Computed values

MgCu₂HfTe₄ (space group No. 121), -2% equibiaxial strain in (001) by LC-ωPBE => calculated minimum direct energy gap 6.218 eV
Mg₃VO₄ (space group No. 13), -1.2% equibiaxial strain in (100) by GW (G0W0 from r2SCAN) => calculated minimum direct energy gap 3.404 eV
Ga₂AlBN₄ (space group No. 156) by HSE06 => calculated minimum direct energy gap 4.280 eV, harmonic average of the effective mass of holes over crystal directions 0.619 m0, Hill shear modulus 74.16 GPa, VRH Young's modulus 200.5 GPa, single-crystal elastic constant C11 307.4 GPa, single-crystal elastic constant C12 217.2 GPa
Al₂PSb (space group No. 160), +2.25% uniaxial deformation along [0001], cell otherwise fixed by HSE06 => calculated minimum direct energy gap 1.179 eV, strain energy 5.429 meV atom⁻¹, uniaxial stress (+ tensile, − compressive) 3.091 GPa
Sr2GeSiN4 (space group I-4) by HSE06 => calculated minimum direct energy gap 4.807 eV
chalcopyrite ZnGeP₂ (space group No. 122), shear strain of +2.25% between the [100] and [001] directions by HSE06 => calculated minimum direct energy gap 2.001 eV [experimental value: unstrained ZnGeP2 (I-42d): smallest direct gap = 2.34 eV (300 K, reflectance spectra)]
InGaTe₃ (space group No. 36), uniaxially strained by +4.5% along [100] by HSE06+D3(BJ) => calculated minimum direct energy gap 0.994 eV, strain energy 10.52 meV atom⁻¹, uniaxial stress (+ tensile, − compressive) 2.355 GPa
Ba₃HfZr₂O₉ (space group No. 164), shear strain of +1.12% between the [0001] and [112̄0] directions by r²SCAN => calculated minimum direct energy gap 4.006 eV
body-centered cubic TeF₆ by HSE06+D3 (remark: doubtful: two programs disagree under rev-vdW-DF2) => calculated minimum direct energy gap 7.409 eV
Cs₄TeSeS₄ (space group No. 8) by DD-RSH-CAM => calculated minimum direct energy gap 3.090 eV
Mg₂HgZnSe₄ (space group No. 156), same cell size and shape as Mg₂HgZnS₄ by DD-PBE0 => calculated minimum direct energy gap 2.071 eV
MgCa2F6 (space group P-31m), -1.5% uniaxial strain along [0001] by N12-SX => calculated minimum direct energy gap 9.222 eV